First-principles data

Calculations on the point defect Mn_Ti in face-centered cubic Ti (sublattice concentration 1/27) with PBEsol yield a substitution energy of 0.40 eV.

Calculations on the (110) surface of B2 ScAl [Pm-3m] (16.6 Å film) with RPBE yield a mean density of states in a window of roughly ±0.2 eV centred on EF of 0.549 states/eV per atom.

With r2SCAN, we obtain for the (100) surface of SiC [Pmma] (4.5 Å film) a ⟨dNN⟩ of 1.742 angstrom, a film thickness measured between the outermost atomic centers of 3.194 angstrom and a closest atom–atom distance of 1.506 angstrom.

Calculations on the point defect W_Ta^0 in W4Ta3 [R3] (W-rich limit, 35-atom supercell) with PBE yield an E_form of -0.29 eV.

With r2SCAN, we obtain for Ni2LaGe2 [I4/mmm] a mean density of states in a window of roughly ±0.2 eV centred on EF of 0.777 states/eV per atom.

With PBE, we obtain for a 2D sheet of MoWS4 [Pmmn] (N = 2 layers) a hole conductivity effective mass (directional harmonic mean) of 0.890 m₀.

Calculations on the point defect Fe_Mn in MnMgO2 [C2/m] (sublattice concentration 1/8) with PBEsol+U yield a computed max. energy gap near EF of 2.341 eV and a computed highest occupied to lowest unoccupied eigenvalue gap of 2.341 eV.

Calculations on the point defect Fe_Rh (8-fold site) in Al6CoRh3Ru2 [Pmmm] (16.7% Fe-doped) with r2SCAN yield a mean density of states in a window of roughly ±0.4 eV centred on EF of 0.260 states/eV per atom, a near-EF spin polarization of -17.23 %, a net spin magnetic moment per cell of 2.695 μB and a largest local spin magnetic moment μ_spin of 2.450 μB.